{"compound": "Al2CdGa2O8Zn", "space_group": "Imm2, No. 44", "method": "LAK", "remark": "doubtful: it includes the strain energy of another functional's geometry", "formation energy referenced to the F-43m phases of CdZnGa4O8 and CdZnAl4O8 [meV/atom]": 5.105}